* the reaction Al(hfac)(CH3)* → Al(hfac)* + CH3* on Al/Cu-terminated θ-CuAl2(101), hfac: hexafluoroacetylacetonate: harmonic transition-state theory on optB88-vdW//rev-vdW-DF2 (remark: the same calculation in rev-vdW-DF2 missed its lab check on barriers) log10 of the forward rate constant in s⁻¹ (200 °C) 2.8, log10 of the forward rate constant in s⁻¹ (300 °C) 4.5, log10 of the forward rate constant in s⁻¹ (400 °C) 5.7, log10 of the backward rate constant in s⁻¹ (300 °C, per site at unit coverages) 10.1
* loss of the cyclic C(CH₂)CHCHCHCH ligand from adsorbed Ir(cyclo-C(CH₂)CHCHCHCH) to the Ir(100) surface, leaving Ir*: harmonic transition-state theory on rev-vdW-DF2 (remark: this method missed its lab check on barriers; an adsorbate's ring lies on the surface, and has nearly left its metal) log10 of the forward rate constant in s⁻¹ (200 °C) -2.6, log10 of the forward rate constant in s⁻¹ (300 °C) 0.2, log10 of the forward rate constant in s⁻¹ (400 °C) 2.2
* HCHO(ads) → CH₂(ads) + O(ads) on Rh(111) at a Cl precoverage of 6.0 nm⁻², 1.01 nm² cell: harmonic transition-state theory on RPBE//rev-vdW-DF2 log10 of the forward rate constant in s⁻¹ (200 °C) -3.4, log10 of the forward rate constant in s⁻¹ (300 °C) -0.8, log10 of the forward rate constant in s⁻¹ (400 °C) 1.1, log10 of the backward rate constant in s⁻¹ (300 °C, per site at unit coverages) 3.3, log10 of the reaction probability per collision from the gas (300 °C, if the layer doesn't block it) -17.7
* breakup of surface-bound H₂ into 2 adsorbed H on Ni₂Al₃(101̄1) terminated by Al: harmonic transition-state theory on rev-vdW-DF2 (remark: this method missed its lab check on barriers) log10 of the forward rate constant in s⁻¹ (200 °C) 8.2, log10 of the forward rate constant in s⁻¹ (300 °C) 8.4, log10 of the forward rate constant in s⁻¹ (400 °C) 8.6, log10 of the backward rate constant in s⁻¹ (300 °C, per site at unit coverages) 4.2, log10 of the reaction probability per collision from the gas (300 °C) -3.0
* reaction Ru(C6H6)(tmm)* → Ru(CH2C(CH)CH2)(C6H6)* + H* on Ru(0001) precovered with 3.1 tmm per nm², 1.59 nm² cell, tmm: trimethylenemethane: harmonic transition-state theory on optB88-vdW//rev-vdW-DF2 (remark: the same calculation in rev-vdW-DF2 missed its lab check on clean surfaces' barriers; may be too fast, as any rise to the separated fragments isn't counted) log10 of the forward rate constant in s⁻¹ (200 °C) -10.1, log10 of the forward rate constant in s⁻¹ (300 °C) -6.2, log10 of the forward rate constant in s⁻¹ (400 °C) -3.4, log10 of the reaction probability per collision from the gas (300 °C, if the layer doesn't block it) -17.2
* dissociation of adsorbed CH₂N into adsorbed HCN and H on the Al/Ru-terminated RuAl(110) surface: harmonic transition-state theory on optB88-vdW//rev-vdW-DF2 (remark: the same calculation in rev-vdW-DF2 missed its lab check on barriers) log10 of the forward rate constant in s⁻¹ (200 °C) 5.1, log10 of the forward rate constant in s⁻¹ (300 °C) 6.5, log10 of the forward rate constant in s⁻¹ (400 °C) 7.5, log10 of the backward rate constant in s⁻¹ (300 °C, per site at unit coverages) 3.6
* MoOF₄* dissociation to MoF₄* + O* on NH/Mo(110) with 10.7 NH species/nm², 1.12 nm² cell: harmonic transition-state theory on rev-vdW-DF2 (remark: this method missed its lab check on clean surfaces' barriers; the barrier may be too high, as the path starts above the reactants' lowest state; the layer rearranges into a higher form than its reference, and a lower one may exist; no saddle, and the path may rise further; may be too fast, as any rise to the separated fragments isn't counted) log10 of the forward rate constant in s⁻¹ (200 °C) 2.2, log10 of the forward rate constant in s⁻¹ (300 °C) 4.1, log10 of the forward rate constant in s⁻¹ (400 °C) 5.4, log10 of the reaction probability per collision from the gas (300 °C, if the layer doesn't block it) 0.0
* dissociation of SiHCl₃* into SiHCl₂* and Cl* on the Si-terminated (112) surface of tetragonal MoSi₂ precovered with 16.9 Si/nm², 1.24 nm² cell: harmonic transition-state theory on optB88-vdW//rev-vdW-DF2 (remark: the same calculation in rev-vdW-DF2 missed its lab check on clean surfaces' barriers; the surface itself rearranges; the layer rearranges into a lower form than its reference; the layer has a lower arrangement that the search missed; counts from the reactant's rearranged layer; the top may be too high, as its layer is in a higher form than the reactant's) log10 of the forward rate constant in s⁻¹ (200 °C) 5.6, log10 of the forward rate constant in s⁻¹ (300 °C) 6.7, log10 of the forward rate constant in s⁻¹ (400 °C) 7.5
* the reaction Si2Cl6* → 2 SiCl3* on Ni/Si-terminated NiSi(111) precovered with 1.9 acac per nm², 1.54 nm² cell, acac: acetylacetonate: harmonic transition-state theory on rev-vdW-DF2 (remark: this method missed its lab check on clean surfaces' barriers; DFT didn't follow the whole path; may be too fast, as any rise to the separated fragments isn't counted; further bonds break past the saddle) log10 of the forward rate constant in s⁻¹ (200 °C) 0.0, log10 of the forward rate constant in s⁻¹ (300 °C) 2.1, log10 of the forward rate constant in s⁻¹ (400 °C) 3.6, log10 of the reaction probability per collision from the gas (300 °C, if the layer doesn't block it) -9.8
* elementary step Si₂Cl₆* → 2 SiCl₃* on a CoSi₂(111) slab with Si termination and 3.6 CO/nm² precoverage, 1.12 nm² cell: harmonic transition-state theory on r2SCAN+rVV10//rev-vdW-DF2 (remark: the same calculation in rev-vdW-DF2 missed its lab check on clean surfaces' barriers; only an estimate, as no saddle converged; may be too fast, as any rise to the separated fragments isn't counted) log10 of the forward rate constant in s⁻¹ (200 °C) -2.1, log10 of the forward rate constant in s⁻¹ (300 °C) 0.4, log10 of the forward rate constant in s⁻¹ (400 °C) 2.2, log10 of the reaction probability per collision from the gas (300 °C, if the layer doesn't block it) -11.3